At the r2SCAN+D3(BJ) level, B5InN6 (space group P-62m, hexagonal) (under 2 GPa pressure) shows a me* of 0.36 mₑ.